{"compound": "trigonal SiC", "space_group": "P3m1, #156", "system": "-1% biaxial strain in the (11-20) plane", "method": "r²SCAN50", "calculated band gap [eV]": 5.11, "expt.": "unstrained SiC (6H, P63mc): band gap = 3.02 eV (298 K)"}